First-principles data

## a-SiO₂ with an OH site density of 4.1 sites/nm², reaction [CHO2]* + Hf(NMe2)4 → NMe2* + [CHO2]Hf(NMe2)3 (Hf(NMe2)4 = tetrakis(dimethylamido)hafnium) at a full inhibitor layer of HCOOH (bound by HCOOH + OH* → CHO2* + H2O; 4.1 per nm²), 1.45 nm² supercell, gas pressure 10 Pa
transition-state theory on ωB97M-V//r2SCAN+rVV10 results
remark: not checked against measurements; an unconfirmed saddle; one patch of a glass that a learned potential made; the slab has a lower form; with estimated vibrations
log10(r_net / s⁻¹) per site at 150 °C, competing reactions neglected: -8.1
log10(r_net / s⁻¹) per site at 250 °C, competing reactions neglected: -7.6
log10(r_net / s⁻¹) per site at 350 °C, competing reactions neglected: -7.2

## aqueous-phase scission of the silicon–germanium bond in SiH(SiH₃)₂-GeH₃ (a molecular model for SiGe) by HF, associative pathway, 3 additional explicit waters, etchant concentration 1 mol/L
ωB97M-V/C-PCM//B3LYP-D4 results
remark: this method missed its lab check; no saddle was found, so a constrained structure stands in for it; in ωB97M-V/SMD it lies below a neighboring minimum, so is no barrier from that side
Gibbs free energy of TS2 (Si–Ge bond cleavage) relative to the separated reactants at 25 °C: 108.0 kJ mol⁻¹

## InGaZnO₄ (amorphous, low density, 4.75 g/cm³), O atom (bonded to 2 In and 1 Ga at 1.84 to 2.10 Å), quenched structure 3, no defects
r2SCAN with semicore states results
remark: such values missed their lab check; a learned potential made the glass
C_Q (e²qQ/h) of ¹⁷O: 4.56 MHz

## β-Ga₂O₃, Ca-on-Ga substitution, octahedrally coordinated Ga site, q = -1, defect density 1e20 cm⁻³, without phonon-carrier scattering, orientation-averaged
r2SCAN + T-matrix and Boltzmann transport results
remark: this method missed its lab check on dopants that give free carriers; the defect's scattering is probably a little low
lattice thermal conductivity (T = 300 K, boundary mean free path Λ_b = 20 nm): 5.63 W/m-K
lattice thermal conductivity (T = 300 K, boundary mean free path Λ_b = 100 nm): 9.02 W/m-K
lattice thermal conductivity (T = 300 K, boundary mean free path Λ_b = 1000 nm): 13.6 W/m-K

## the gas-phase dissociative ionization e⁻ + Ta(NtBu)F3 → Ta(NtBu)F2⁺ + F + 2 e⁻
PBE0-D3(BJ)//ωB97X-D3(BJ) results
remark: not checked against measurements
minimum energy thermochemically required for the reaction at 0 K: 14.18 eV

## isolated neutral Mg–Hg atom pair, vs. E_cm, classical scattering on the repulsive part of V(r), lowest state found
scalar-relativistic PBE0 results
remark: not checked against measurements
MTCS at 100 eV: 4.05 Å²
MTCS at 300 eV: 2.44 Å²
MTCS at 1000 eV: 1.25 Å²
MTCS at 3000 eV: 0.623 Å²

## MoO₂/Mo(111) interface with a thin melt-quenched MoO₂ layer on bcc Mo, layer with 43 atoms nm⁻², mean of 2 structures, cell cross-section 155 Å²
LAK + Boltzmann transport results
remark: the same calculation in r2SCAN missed its lab check; a learned potential made the layer
non-specularity 1 − p of electron scattering (0 if specular): 0.743
Δρ·d per surface, thick-film limit: 8.83 μΩ cm nm

## the gas-phase reaction BH2N(C(CH3)(NCH(CH3)2))(CH(CH3)2) → BH2N(C(CH3)(NCHCH3))(CH(CH3)2) + CH3
rev-vdW-DF2//PBE0-D3(BJ) results
remark: not checked against measurements
ΔH_rxn at 298 K: 301.0 kJ mol⁻¹

## hydrolysis of the Ge–Ge bond in the SiGe cluster model GeH(SiH₃)₂-GeH₃ in aqueous solution, adduct-free direct route in pure H₂O, 3 explicit waters in addition to the reactants
B3LYP-D4/C-PCM results
remark: this method missed its lab check; ωB97M-V's barriers for Ge and SiGe are far above those from measured etch rates
ΔG(lower → upper point) at T = 25 °C using the barrier-determining pair from ωB97M-V: 192.4 kJ mol⁻¹

## the reaction TiF4* → TiF3* + F* on N/Ti-terminated TiN(100)
rev-vdW-DF2 results
remark: this method puts whole depositions too far uphill
reaction energy with each species adsorbed separately: 1.22 eV

## gas-phase ion-pair formation e⁻ + SiF3(OiPr) → SiF2(OiPr)⁺ + F⁻ + e⁻
ωB97M-V//ωB97X-D3(BJ) results
remark: not checked against measurements
minimum energy thermochemically required for the reaction at 0 K: 11.18 eV

## CH2C(O)CHC(C)O adsorbed on Mo(321)
r2SCAN+rVV10//rev-vdW-DF2 results
remark: the same calculation in rev-vdW-DF2 missed its lab check
reaction energy to form it from the gases CH₄, H₂O and H₂: 3.05 eV

## amorphous In-Zn oxide (In:Zn = 1:1), In atom (bonded to 5 O; 2.26 Å from the defect) at an O vacancy (charge +2; the missing O was bonded to 4 In; nearest metals In at 2.1 Å, In at 2.3 Å, In at 2.6 Å, In at 2.7 Å and Zn at 3.0 Å)
LAK on r2SCAN geometries results
remark: such values missed their lab check, which had only other elements; a learned potential made the glass; includes a lasting rearrangement of the glass
nuclear quadrupole interaction constant C_Q(¹¹⁵In): 142 MHz

## hexagonal La₂O₃, Ti interstitial
hybrid DFT (HSE06) results
remark: a lower state may be missing; a further charge may be stable; this method missed its lab check
maximum stable charge state: 4 e
lower limit of the stable charge states: -2 e

## In2O3 (Ia-3) with W on 6.25% of the In sites (1.9×10²¹ cm⁻³), periodic array of neutral dopants, site beside 6 O, at the undoped r2SCAN lattice, site symmetry 2, no spin-orbit coupling
DFT (r2SCAN) results
remark: not checked against measurements; another form is close in energy, and other methods may prefer it
majority-spin VB edge shift (doped − undoped), lowest split level: -0.187 eV
spectral weight w of the lowest-lying sublevel of the majority-spin valence-band edge: 41 %
energy shift on doping of the second-lowest component of the split valence band maximum in the majority-spin channel: -0.091 eV
host VBM character of the second-lowest VBM-derived majority-spin level: 43 %

## InP(100)-(2×2), ending in P dimers with one H each, etch step *PH + HI(g) → I (on 1 P) + *PH-H (HI splitting its H-I bond), 1.39 nm² cell
r2SCAN+rVV10 results
remark: not checked against measurements; a lower path may exist
activation energy from the adsorbed state: 0.95 eV
E_TS relative to the separated reactants: 0.60 eV
reverse activation barrier, E_a,rev: 0.06 eV

## gas-phase ion-pair formation e⁻ + SiH2(OSiMe3) → SiH(OSiMe3)⁺ + H⁻ + e⁻
PBE0-D3(BJ)//ωB97X-D3(BJ) results
remark: not checked against measurements
minimum energy thermochemically required for the reaction at 0 K: 9.72 eV

## the aqueous cleavage of the Si-Si bond of SiH-Si at a corner of a ten-atom cage cut from silicon and capped with H, as on a (111) face (a cluster model of silicon) by HF, 3 further explicit waters, etchant at 1 mol/L, associative path
r2SCAN-D4/SMD//B3LYP-D4 results
remark: this method missed its lab check
largest free energy barrier at 25 °C measured from the reactants or any preceding minimum: 129.3 kJ mol⁻¹
lg(k/s⁻¹) per bond from Eyring theory at 25 °C and c(etchant) = 1 mol/L: -9.9

## V_N defect in the interface region of SiO₂ on GaN(11̄00), at a depth of 0.6 Å in the GaN from interface 2, with 3 Ga + 1 Si as nearest neighbors
HISS results
remark: one site in one model; a metastable level in HSE06; the defect moves or rebonds away from this site; includes a wider rearrangement of the stack; not converged with the cell's size; the same calculation in HSE06 missed its lab check
trap energy E_T − E_V for the +3/+2 transition, with respect to the GaN valence band: 2.08 eV
trap energy E_T − E_V for the +2/+1 transition, with respect to the GaN valence band: 1.27 eV

## TiO₂ (brookite, 8 f.u.) with La-for-Ti substitution (×2) and O vacancy (×1), lowest-energy config. found, stress σ = 0, s.g. P1
r2SCAN+rVV10 results
remark: not checked against measurements; the brookite cell is probably only metastable; the brookite cell is partly reconstructed; the brookite cell's phonons weren't tested
⟨La–X⟩ bond length: 2.436 Å
ECN of La: 6.7
⟨Ti–X⟩ bond length: 1.926 Å
ECN of Ti: 5.2

## gaseous Zr(MeCp)Me(OMe)⁻, singlet, anion of: methoxo(methyl)(methylcyclopentadienyl)zirconium
ωB97X-D3(BJ) results
shortest Zr–C bond length (central atom to ligand): 2.315 Å
max. central atom-ligand distance d(Zr-C): 2.587 Å
zirconium–oxygen distance: 1.974 Å
C-Zr-MeCp angle: 110 degrees
angle subtended at Zr by C and O: 113 °
MeCp-Zr-O angle: 138 degrees

## clean Si(100)-p(2×2) buckled-dimer surface after addition of 6.8 Cl atoms per nm², recoil ejection of SiCl from the surface, single trajectory, recoil energy 9.526 eV, whole SiCl group kicked along the outward surface normal, 3 Si–Si bonds to the surface, group's Si atom 1.94 Å below the topmost atom, 1.18 nm² cell, 0 K
r2SCAN molecular dynamics results
magnetic moment summed over the atomic spheres of the SiCl at 120.14 fs: 0.16 μB
magnetic moment summed over the atomic spheres of the SiCl at 153.33 fs: 0.24 μB

## tantalum silicide (TaSi₂) (space group P6₂22), silver impurity atoms dissolved, chemical potentials bounded by the elemental phases or spontaneous vacancy formation, competing compounds not considered
DFT (r2SCAN) results
remark: not checked against measurements
Q_int (equilibrium, Ta-rich, from the most stable site): 5.14 eV
Q_int (equilibrium, Si-rich, from the most stable site): 4.45 eV

## bare Cu(111), reaction Mo(MeCp)(CO)2(NO) → Mo(MeCp)(CO)2* + NO* (Mo(MeCp)(CO)2(NO) = dicarbonyl(methylcyclopentadienyl)(nitrosyl)molybdenum), 0.88 nm² cell, gas at 10 Pa
transition-state theory on optB88-vdW//r2SCAN+rVV10 results
remark: r2SCAN+rVV10 missed its lab check on sticking probabilities; a structure isn't fully relaxed
lg(k/s⁻¹) for the reaction starting from the adsorbed state, 250 °C: 6.9